## monoclinic HfGe<sub>2</sub>O<sub>6</sub> (space group C2/c), substitutional Mn on the Hf site
r²SCAN with HSE06 band edges results
remark: further charges may be stable
unpaired electrons (charge 0): 3
unpaired electrons (charge -1): 4
unpaired electrons (charge -2): 5

## monoclinic VHfO<sub>4</sub> (110) surface (space group C2/m), O-terminated, with O and V beneath
r²SCAN+U results
outer atoms move out from slab middle (O): 0.04 Å